Computed values

1. AlH3(N(CH3)3) adsorbed on Al/Ni-terminated NiAl(110) precovered with 1.2 acac per nm², 1.64 nm² cell, acac: acetylacetonate: rev-vdW-DF2 d_min(Al–Ni), adsorbate Al to surface Ni 2.42 angstrom, d_min(Al_ads-Al_surf) 2.89 angstrom, d_min(H–Ni), adsorbate H to surface Ni 1.56 angstrom, aluminum–nitrogen bond length in the adsorbate 2.12 angstrom, carbon–nitrogen bond length in the adsorbate 1.49 angstrom, maximum Al–H bond distance in the adsorbate 1.85 angstrom